compound	system	theory	remark	result
pristine TiN(100)	one impact of a neutral 25 eV F atom, incidence along the surface normal, lateral distance 1.08 Å to an N at the top and 1.12 Å to a Ti 0.2 Å below the top, slab temperature 0 K	RPBE on r²SCAN geometries	not checked against measurements; one trajectory, not a mean	lasting energy change (of the relaxed slab holding the F and whatever left it, at rest, over the untouched slab and the free projectile) -5.03 eV
bare amorphous InGaZnO4	one impact of a neutral 35 eV Ar atom, incident along the normal, aimed at a point 0.1 Å from the middle of the widest gap between the top atoms, on a line that passes 1.13 Å from O 1.8 Å below the top and 1.83 Å from Zn 2.4 Å below the top, slab at 0 K	RPBE on r²SCAN geometries	not checked against measurements; one trajectory, not a mean; a learned potential made the glass	lasting energy change (of the relaxed slab and whatever left it, at rest, over the untouched slab and the free projectile) 2.57 eV